With GGA-PBEsol, we obtain for CaLi4Sb2 [R-3m, no. 166] an average electron effective mass of 0.35 mₑ.

With PBEsol+SOC, we obtain for UBi2O6 [P-3m1, no. 164] (+3% (0001) biaxial strain, out-of-plane dimension fixed) (remark: doubtful) an average electron effective mass of 8.76 mₑ.